First-principles data

At the r²SCAN ΔSCF on r²SCAN+rVV10 geometries level, a C atom (in C2F3O2; bonded to 2 O and C) of the adsorbed product of the step OH* + CF3COOH → O2CCF3* + H2O on hydroxylated m-HfO2(-111) slab with 2.3 singly coordinated and 2.3 bridge-bonded OH groups per nm² of surface (coverage 0.76 per nm²) (remark: not checked against measurements; the product may have lower forms; less sure, as electrons probably drifted into a level that the hole pulls down) shows a C 1s BE shift (reference: C attached to C and 2 O in CF3COOH vapor) of -2.17 eV and a final-state contribution to the C 1s core-level shift relative to C bonded to 2 O and C in gas-phase CF3COOH of -2.03 eV.
At the PBEsol ΔSCF on r²SCAN+rVV10 geometries level, a C atom (in C12H15HfS; bonded to H, 2 C and Hf; one of 8 alike) of the adsorbed product of the step O-Hf(MeCp)2(OMe)* + H2S → O-Hf(MeCp)2(SH)* + MeOH (earlier: Hf(MeCp)2Me(OMe) binds at O-H and loses Me as CH4) on OH-terminated α-cristobalite SiO2(101) bearing 4.9 single Si–OH groups per square nanometer (coverage 0.61 per nm²) (remark: not checked against measurements; the product may have lower forms) shows a core-level C 1s binding-energy shift (relative to C bonded to H, 2 C and Hf in gaseous Hf(MeCp)2Me(OMe), 1.42, 1.42 and 2.50 Å from its heavy neighbours) of 0.38 eV.
According to PBEsol ΔSCF on r²SCAN+rVV10 geometries, a C atom (in C8H13Pt; bonded to H, 2 C and Pt, and to Mo of the surface) of the adsorbed product of the step Pt(MeCp)Me3 → Pt(MeCp)Me2* + Me* on bare Mo(110) (coverage 0.89 per nm²) (remark: not checked against measurements; the product may have lower forms) has a core-level C 1s binding-energy shift (relative to C bonded to H, 2 C and Pt in gaseous Pt(MeCp)Me3, 1.43, 1.43 and 2.33 Å from its heavy neighbours, after adding the adsorbate-free surface's work function) of -0.84 eV.
According to PBEsol ΔSCF on r²SCAN+rVV10 geometries, a C atom (bonded to 3 H and C; one of 2 alike) of intact adsorbed HNEt2 on a-Al2O3 (7.2 OH/nm²) (coverage 0.90 per nm²) (remark: not checked against measurements; one small patch, and a learned potential made the glass; the surface is metastable, as it has a lower form) has a core-level C 1s binding-energy shift (relative to C bonded to 3 H and C in gaseous HNEt2) of -0.25 eV.
At the PBEsol ΔSCF on r²SCAN+rVV10 geometries level, a C atom (bonded to H and 2 C; one of 4 alike) of intact adsorbed benzotriazole on bare TiN(100) surface (coverage 0.86 per nm²) (remark: not checked against measurements) shows a core-level C 1s binding-energy shift (relative to C bonded to H and 2 C in gaseous benzotriazole, 1.38 and 1.40 Å from its heavy neighbours, after adding the adsorbate-free surface's work function) of -3.14 eV.
According to PBEsol ΔSCF on r²SCAN+rVV10 geometries, a C atom (in CH3In; bonded to 3 H and In) of reacted InMe3 (split into CH3In (on Ru) and 2 × CH3 (on Ru)) on bare Ru(0001) slab (coverage 0.99 per nm²) (remark: not checked against measurements; other products may be lower; the hole is probably overscreened in this small cell; a charge-transfer final state, so the main line may lie higher) has a ΔEB(C 1s) relative to gas-phase TMIn (C bound to 3 H and In), with Φ of the adsorbate-free surface added to the adsorbate's EB of -0.48 eV.
According to PBEsol ΔSCF on r²SCAN+rVV10 geometries, a C atom (in C10H9Ru; bonded to H, 2 C and Ru; one of 9 alike) of the adsorbed product of the step RuCp2 → C10H9Ru* + H* (RuCp2 dissociates at a C-H bond of a ring) on bare Pt(111) slab (coverage 0.94 per nm²) (remark: not checked against measurements; the program warned about the relaxation's electronic state; the product may have lower forms; a charge-transfer final state, so the main line may lie higher) has a C 1s core-electron binding energy shift (ΔCEBE) from C attached to H, 2 C and Ru in an isolated RuCp2 molecule after adding the work function of the surface without adsorbate of 0.51 eV.
At the RPBE ΔSCF on r²SCAN+rVV10 geometries level, a C atom (in C4F3; bonded to F and 2 C, and to Ru of the surface) of reacted hexafluorobutadiene (split into 3 × F (on Al and Ru) and C4F3 (on Al and Ru)) on bare RuAl(110) surface (coverage 1.00 per nm²) (remark: not checked against measurements; other products may be lower) shows a core-level C 1s binding-energy shift (relative to C bonded to 2 C and F in gaseous C4F6, after adding the adsorbate-free surface's work function) of -2.99 eV.
According to PBEsol ΔSCF on r²SCAN+rVV10 geometries, a C atom (bonded to H, 2 C and Ru; one of 7 alike) of intact adsorbed Ru(EtCp)2 on bare Ir(111) slab (coverage 0.98 per nm²) (remark: not checked against measurements; partly dissociated, with a bond stretched by over 18%; at best metastable, as a reacted form is lower) has a ΔEB(C 1s) after adding the work function Φ of the adsorbate-free surface, relative to C bound to H, 2 C and Ru in gaseous (EtCp)2Ru (1.43, 1.43 and 2.18 Å from its non-H neighbors) of 0.36 eV.
At the r²SCAN ΔSCF level, a defect pair of a substitutional O impurity at the N site and a substitutional C impurity at the Si site (O_N–C_Si) in β-N4Si3 (P63/m) (charge +1, on the N site with 3 Si at 1.73 Å, atom: C with 3 N at 1.38 to 1.40 Å, part of the defect) (remark: such values missed their lab check; less sure, as charge may have moved towards the hole) shows a C 1s core-level binding energy shift relative to substitutional C on the Si site in charge state 0 of -0.02 eV and a final-state contribution to the C 1s core-level shift relative to C on the Si site in charge state 0 of -0.17 eV.
At the HSE06 ΔSCF on r²SCAN+rVV10 geometries level, a C atom (in CH3; bonded to 3 H, and to Si of the surface) of reacted AlMe2Cl (split into CH3AlCl2 (with Cl from the slab, with no bond to the surface) and CH3 (on Si)) on Si(100)-(2×1) with two Cl atoms per dimer, one at each end (coverage 0.85 per nm²) (remark: not checked against measurements; other products may be lower) shows a C 1s BE shift from the vapor-phase Me2AlCl value for C with bonds to 3 H and Al of -0.44 eV.
According to PBEsol ΔSCF on r²SCAN+rVV10 geometries, a C atom (in C4H10AlO; bonded to 3 H and Al) of reacted AlMe2(OiPr) (split into C4H10AlO (on Ni and Si) and CH3 (on Si)) on pristine NiSi(010) in the Pnma setting with b as the smallest lattice parameter (coverage 0.44 per nm²) (remark: not checked against measurements; the thin slab distorts; the surface is metastable, as it has a lower form; other products may be lower) has a shift in carbon 1s binding energy from that of C bonded to 3 H and Al in vapor-phase dimethylaluminum isopropoxide (DMAI), once the pre-adsorption surface work function is added of -1.56 eV.
At the PBEsol ΔSCF on r²SCAN geometries level, a defect pair of the H interstitial and a substitutional Mg impurity (H_i–Mg_C) in cubic diamond (C) (charge -1, atom: C with 3 C at 1.46 to 1.53 Å and 1 Mg at 1.78 Å, 1.8 Å from the defect) (remark: such values missed their lab check) shows an EB(C 1s) − EB(C 1s, perfect crystal) of -3.74 eV.
At the PBEsol ΔSCF on r²SCAN+rVV10 geometries level, a C atom (bonded to H and 2 C, and to Ti of the surface; one of 3 alike) of intact adsorbed Pt(MeCp)Me3 on clean C54 TiSi2(001) surface (coverage 0.64 per nm²) (remark: not checked against measurements; the thin slab distorts; the surface is metastable, as it has a lower form; partly dissociated, with a bond stretched by over 18%; at best metastable, as a reacted form is lower) shows a core-level C 1s binding-energy shift (relative to C bonded to H, 2 C and Pt in gaseous Pt(MeCp)Me3, 1.41, 1.43 and 2.33 Å from its heavy neighbours, after adding the adsorbate-free surface's work function) of -1.98 eV.